Computed values

Experiment gives AgSbTe2 (Fm-3m) a density of 7.12 g/cm³ (X-ray density). Calculations on silver antimony telluride [No. 123] with r2SCAN+rVV10 yield a density of 7.23 g/cm³, an energy above competing phases of 70 meV/atom, a cohesive energy of 2.76 eV/atom and a states at Fermi level of 0.35 per eV per atom.
Calculations on InScTe3 [No. 36] with perturbation theory (r2SCAN) yield an electronic permittivity, as AMSET was given it of 9.7.
Calculations on Na2ZnPtO4 [P2/c] (temperature: 600, bands: hse06, carriers: holes, doping: 19) with strained cells' stresses (r2SCAN) yield a longitudinal modulus, as AMSET was given it of 206 GPa.
Calculations on triclinic CaSi2O5 with r2SCAN yield an electronic permittivity by r2SCAN of 3.05.
With Boltzmann equation in r2SCAN+rVV10, we obtain for AlBa3Sb3 [No. 64] a share of the lattice thermal conductivity that is tunnelling between modes at 300 K by the Boltzmann equation in r2SCAN of 11.35 %, a ratio of the best direction's lattice thermal conductivity to the worst's at 300 K by the Boltzmann equation in r2SCAN of 1.19, a lattice thermal conductivity in its worst direction at 300 K by the Boltzmann equation in r2SCAN of 1.04 W/(m K), a mean width of the phonons, as a share of their frequency, at 300 K by the Boltzmann equation in r2SCAN of 1.40 % and a mean lattice thermal conductivity in r2SCAN with dispersion forces at 300 K of 1.18 W/(m K).
With r2SCAN, we obtain for the (0001) surface of In3Lu5 [No. 193] a surface energy of 1.13 J/m².
With r2SCAN, we obtain for GaBiTeO6 [No. 149] a lattice thermal conductivity in its best direction at 300 K by the Boltzmann equation in r2SCAN of 6.02 W/(m K) and a rise in the lattice thermal conductivity in r2SCAN at 300 K with one isotope of each element of 0.44 %.
With r2SCAN+U, we obtain for CrNa2RbO4 [No. 11] a calculated band gap of 0.67 eV.
Calculations on WCaSr2O6 [No. 59] with r2SCAN yield a net magnetic moment of 0.00 μB per atom.
With r2SCAN+U, with independent particles, we obtain for tetragonal strontium iron molybdate [No. 87] a film's extinction coefficient k at 248 nm of 1.03 and a film's refractive index n at 248 nm of 2.12.
With r2SCAN, we obtain for PdRb2O2 [No. 71] a density of 5.74 g/cm³, an energy above competing phases of -51 meV/atom and a cohesive energy of 3.37 eV/atom.
With r2SCAN, we obtain for AlW2B2 [No. 127] a shear modulus of 174 GPa and a Young's modulus of 439 GPa.